DFT results

| crystal | symmetry | case | theory | result |
|---|---|---|---|---|
| Na<sub>2</sub>Li<sub>2</sub>CaBi<sub>2</sub>(11-20) surface | R-3m | 12.3 Å film | DFT-PBEsol | surface energy γ 0.49 J/m2 |
| ReFeP(010) surface | Pnma | 7.5 Å film | PET-OMat-S (machine-learned potential) | surface energy γ 2.66 J/m2 |
| ScRu<sub>4</sub>Sn<sub>6</sub> | I-42m | - | DFT-PBEsol | DOS within ~0.4 eV of E<sub>F</sub> 0.598 states/eV per atom |
| Zr<sub>3</sub>O | P6<sub>3</sub>22 | Re atom occupying a Zr lattice site, 1 in 18 | DFT-HSE06 | DOS within ~0.4 eV of E<sub>F</sub> 0.450 states/eV per atom |